DFT results

## aqueous-phase [Ce(SO4)(H2O)7]2+, tricapped trigonal prismatic, singlet, ligand bound by 2 sulfuryl O; ligand, in any protonation state: sulfate
B3LYP-D4/C-PCM with 12 explicit outer waters results
average Ce–O(sulphuryl) bond distance: 2.396 Å
mean Ce–O(water) bond distance: 2.469 Å
H-bond count with outer waters (solute as donor): 12
number of hydrogen bonds accepted from outer-sphere water molecules: 5